Computed values

LiYPtPb (F-43m)
functional: GGA-PBEsol
electron effective mass m*: 0.15 mₑ

Ba2LuAsO6 (Fm-3m)
functional: TASK
electron effective mass m*: 0.45 mₑ

K2Li4AsSb (Pmm2)
functional: GGA-PBEsol
electron effective mass m*: 0.23 mₑ

Sr2MgCrO6 (I4/m)
functional: HSE
remark: doubtful
electron effective mass m*: 1.01 mₑ

CaSiGeO<sub>5</sub> (C2/c)
functional: r²SCAN+rVV10
electron effective mass m*: 0.46 mₑ

Cs<sub>4</sub>I<sub>3</sub>F (Pm-3m)
functional: GGA-PBEsol
electron effective mass m*: 0.37 mₑ

Pt<sub>2</sub>SnTiS<sub>7</sub>Te (Cm)
functional: r²SCAN
electron effective mass m*: 0.38 mₑ

tetragonal AgCl4In (I-4, #82)
functional: DFT-LDA
electron effective mass m*: 0.40 mₑ

CaMgS2 (Cmcm)
functional: r²SCAN
electron effective mass m*: 0.57 mₑ

BiRa<sub>4</sub>P<sub>3</sub>H<sub>4</sub> (R3m)
functional: r²SCAN
electron effective mass m*: 0.49 mₑ

CuLuOS (Cmme)
functional: r²SCAN+D3(BJ)
electron effective mass m*: 0.60 mₑ

RhKS<sub>2</sub> (P-3m1)
functional: DFT-LDA
electron effective mass m*: 0.41 mₑ

Sr<sub>2</sub>NF (R-3m)
functional: r²SCAN
electron effective mass m*: 0.37 mₑ

Zn<sub>3</sub>BeS<sub>2</sub>TeSe (Amm2)
functional: EV93
electron effective mass m*: 0.23 mₑ

SnLa<sub>2</sub>BaO<sub>6</sub> (R3)
functional: HSEsol+SOC
electron effective mass m*: 0.47 mₑ

InLaSe<sub>3</sub> (P2<sub>1</sub>/m)
functional: GGA-PBEsol
electron effective mass m*: 0.86 mₑ

TaZrLaO<sub>6</sub> (P4<sub>2</sub>nm)
functional: r²SCAN+rVV10
electron effective mass m*: 2.13 mₑ

Cu2HgGeS3Te (Cm)
functional: r²SCAN
remark: doubtful: the gap is so narrow that the bands may be inverted
electron effective mass m*: 0.07 mₑ

Be<sub>2</sub>F<sub>3</sub>I (Cm)
functional: DFT-LDA
electron effective mass m*: 0.45 mₑ

RuTaAs (F-43m)
functional: r²SCAN
remark: doubtful
electron effective mass m*: 0.31 mₑ

MgZnO2 (R3m), +1% biaxial strain in the (0001) plane
functional: GGA-PBEsol
electron effective mass m*: 0.23 mₑ

AlGaCaS<sub>4</sub> (P4/nbm)
functional: GGA-PBEsol
electron effective mass m*: 0.36 mₑ

ordered Al<sub>0.5</sub>Ga<sub>1.5</sub>SSe<sub>2</sub> (Cm)
functional: GGA-PBEsol
electron effective mass m*: 0.22 mₑ

Cd<sub>2</sub>GeTe<sub>4</sub> (I-4)
functional: GGA-PBEsol
electron effective mass m*: 0.07 mₑ